## PbScInBr6 (P312)
r²SCAN+rVV10 results
mean electron effective mass: 5.50 electron masses

## Y4Rh (Pm)
r2SCAN results
net magnetic moment: 0.18 μB per atom

## HfZn2Ga (P4/mmm)
r2SCAN results
mean interband ε2 from 800 to 2500 nm: 18

## LaCu2GaAl (P4/nmm)
r2SCAN results
nearest neighbours (Cu–Al): 2.48 Å
nearest neighbours (Cu–Ga): 2.51 Å
nearest neighbours (La–Cu): 3.28 Å

## YGaAl (Pnma)
r2SCAN results
elastic constant (C44): 68.4 GPa
elastic constant (C55): 63.0 GPa
elastic constant (C66): 69.5 GPa

## Na2BiIO6 (P21/c)
r2SCAN results
volume: 13.1 Å³ per atom

## Hf3V2Ge3 (P6_3/mcm)
r2SCAN results
nearest neighbours (V–V): 2.62 Å
nearest neighbours (Hf–Ge): 2.68 Å

## Mg2Hf4Zr (Cmmm)
r2SCAN results
unscreened plasma energy of free electrons: 3.46 eV
least unscreened plasma energy over polarisations: 2.60 eV
lowest plasmon: 15.33 eV
plasmonic quality −ε1/ε2 at 633 nm: 0.43
sunlight absorbed by an opaque piece: 36 %
daylight through a 10 nm film: 24 %